With SG4, we obtain for Sc6HfZrCu4 [I4/mmm, No. 139] an energy of formation of -0.2 eV per atom.
Calculations on NaCaBi [F-43m, No. 216] with PET-OMat-S+D3(BJ) (machine-learned potential) yield an energy of formation of -0.6 eV per atom.
Calculations on CaPdAuGa [R3m, No. 160] with DFT (r2SCAN) yield an energy of formation of -0.7 eV per atom.
Calculations on Cs4Mg2Cd2AsP3 [Fmm2] with WC (remark: doubtful: it includes the strain energy of another functional's geometry) yield an energy of formation of -0.6 eV per atom.
With hybrid DFT (HSE06), we obtain for LaScO2 [R-3m, No. 166] an energy of formation of -3.0 eV per atom.
With hybrid DFT (HSE06), we obtain for TaTiN2 [P321] an energy of formation of -1.4 eV per atom.
With AM05, we obtain for CaLi2Zn2 [I4/mmm, No. 139] an energy of formation of 0.0 eV per atom.
With AM05, we obtain for Hf3Zr5Al4 [Cm, No. 8] (remark: doubtful: it includes the strain energy of another functional's geometry) an energy of formation of -0.2 eV per atom.
Calculations on AgZn2InS4 [I-42m, No. 121] with DFT (r2SCAN) yield an energy of formation of -0.8 eV per atom.
Calculations on Li2Cd2PSb [R3m, No. 160] with hybrid DFT (HSE06) yield an energy of formation of -0.5 eV per atom.
Calculations on TiWV2Ge2 [P4mm, No. 99] with hybrid DFT (HSE06) yield an energy of formation of -0.4 eV per atom.
With DFT (r2SCAN), we obtain for Li3CrMo2O6 [C2/m, No. 12] (remark: not the ground state; doubtful) an energy of formation of -2.1 eV per atom.
Calculations on HfRu2Ti [P4/mmm] with hybrid DFT (HSE06) yield an energy of formation of -1.0 eV per atom.
Calculations on Sc2ZnO4 [R3m, No. 160] with hybrid DFT (HSE06) yield an energy of formation of -3.0 eV per atom.
With PET-OMat-S+D3(BJ) (machine-learned potential), we obtain for Li3BrICl [Cc, No. 9] an energy of formation of -1.8 eV per atom.
With DFT (r2SCAN), we obtain for YWF6 [Fm-3m, No. 225] an energy of formation of -3.0 eV per atom.